{"formula": "intermetallic Sr₂Au₃Al₆", "sg": "P31m", "case": "calcium replacing strontium (Ca(Sr)), site fraction 1/6", "xc": "AM05", "remark": "doubtful: it includes the strain energy of another functional's geometry", "substitution energy [eV]": -0.11}